Calculations on an O atom (bonded to 2 Ga and 2 Zn; 3.65 Å from the defect) at interstitial H (charge +1; as a hydroxyl; nearest metals Ga at 2.4 Å, Ga at 2.5 Å, Zn at 2.5 Å, Ga at 2.6 Å and Ga at 3.4 Å) in non-crystalline Ga-Zn oxide of metal composition Ga:Zn = 2:1 with HSE06 on r²SCAN geometries (remark: such values missed their lab check; a learned potential made the glass; includes a lasting rearrangement of the glass) yield a ¹⁷O quadrupole coupling C_Q (eQV_zz/h) of 2.73 MHz. With LAK on r²SCAN geometries, we obtain for an O atom (bonded to 4 In at 2.13 to 2.23 Å) in non-crystalline In-Ga oxide of metal composition In:Ga = 2:1 (undefected host, quenched structure no. 7) (remark: such values missed their lab check; a learned potential made the glass) a ¹⁷O quadrupole coupling C_Q (eQV_zz/h) of -2.37 MHz.